Computed values

We ran r2SCAN + T-matrix and Boltzmann transport on the point defect La(Zn) in rhombohedral IGZO (ZnInGaO4) in R3m, no. 160 (ordered host, 1×10²⁰ defects per cm³ in charge state +1, excluding free-carrier scattering) (remark: this method missed its lab check on dopants that give free carriers; the defect's scattering is probably a little low; the real, disordered material conducts heat much less well) and found that its lattice thermal conductivity perpendicular to the c axis at 300 K is 15.8 W/m·K and its lattice thermal conductivity along the c axis at 300 K is 11.3 W/m·K. When Zr on Si's site in 3C-SiC in F-43m (neutral, 1e20 defects/cm³) is calculated with r2SCAN + T-matrix and Boltzmann transport (remark: this method missed its lab check; may not be converged in the phonon mesh), the lattice thermal conductivity at 300 K with a boundary scattering length of 20 nm is 30.2 W/m·K, the lattice thermal conductivity at 300 K with a boundary scattering length of 100 nm is 64.9 W/m·K and the lattice thermal conductivity at 300 K with a boundary scattering length of 1000 nm is 102 W/m·K. When the point defect F(As) in gallium monoarsenide (GaAs) (1×10²⁰ cm⁻³ neutral defects, fluorine relaxed off-site into a vacancy–interstitial-like configuration) is calculated with PBEsol (partly with r2SCAN force constants) + T-matrix and Boltzmann transport (remark: the same calculation in r2SCAN missed its lab check), the lattice thermal conductivity at 300 K with defect scattering from the mass difference only is 31.9 W/m·K and the lattice thermal conductivity at 300 K with defect scattering from force-constant changes only is 15.6 W/m·K. We ran HSE06 (partly with r2SCAN force constants) + T-matrix and Boltzmann transport on B on N's site in wurtzite AlN in P63mc (charge -2, no free-carrier scattering, averaged over directions) (remark: the same calculation in r2SCAN missed its lab check on dopants that give free carriers; the defect's scattering is probably a little low; the change in the bonds probably reaches beyond the atoms calculated) and found that its phonon thermal conductivity at 300 K and a defect density of 1 × 10¹⁷ cm⁻³ is 340 W/m·K, its kL (300 K, defect conc. 1e18 cm⁻³) is 335 W/m·K, its κph (T = 300 K, n_def = 1 × 10¹⁹ cm⁻³) is 304 W/m·K, its lattice thermal conductivity at 300 K for a defect concentration of 1 × 10²⁰ cm⁻³ is 189 W/m·K and its lattice thermal conductivity (LTC) with 1 × 10^21 defects/cm^3 at T = 300 K is 70.4 W/m·K. We ran HSE06 (partly with r2SCAN force constants) + T-matrix and Boltzmann transport on As on Al's site in alpha-Al2O3 in R-3c (neutral, 1e20 defects/cm³, averaged over directions) (remark: the same calculation in r2SCAN missed its lab check) and found that its lattice thermal conductivity at 300 K with a boundary scattering length of 20 nm is 10.5 W/m·K, its lattice thermal conductivity at 300 K with a boundary scattering length of 100 nm is 16.1 W/m·K and its lattice thermal conductivity at 300 K with a boundary scattering length of 1000 nm is 23.2 W/m·K. We ran PBEsol (partly with r2SCAN force constants) + T-matrix and Boltzmann transport on the point defect Cu(Mg) in magnesium monoxide (MgO) (charge state -1, free-carrier scattering neglected, defect concentration 1 × 10²⁰ cm⁻³) (remark: the same calculation in r2SCAN missed its lab check on dopants that give free carriers; the defect's scattering is probably a little low) and found that its lattice thermal conductivity at 300 K with defect scattering from force-constant changes only is 44.7 W/m·K. When the point defect O(C) in cubic carbon (C) in Fd-3m, no. 227 (charge state +1, 1 unpaired electron, free-carrier scattering neglected) is calculated with PBEsol (partly with r2SCAN force constants) + T-matrix and Boltzmann transport (remark: the same calculation in r2SCAN missed its lab check on dopants that give free carriers; leaves out scattering by the defect's spin or reorientation; from a small supercell, whose images affect the defect strongly), the phonon thermal conductivity at 300 K and a defect density of 1 × 10¹⁷ cm⁻³ is 2300 W/m·K, the kL (300 K, defect conc. 1e18 cm⁻³) is 2220 W/m·K, the κph (T = 300 K, n_def = 1 × 10¹⁹ cm⁻³) is 1720 W/m·K, the lattice thermal conductivity at 300 K for a defect concentration of 1 × 10²⁰ cm⁻³ is 855 W/m·K and the lattice thermal conductivity (LTC) with 1 × 10^21 defects/cm^3 at T = 300 K is 346 W/m·K.